{"compound": "A15 Nb3Al", "system": "Ta atom occupying a Nb lattice site (Ta(Nb)), 1 out of 24", "method": "PBEsol", "density of states within about 0.4 eV of the Fermi level [states/eV per atom]": 1.249}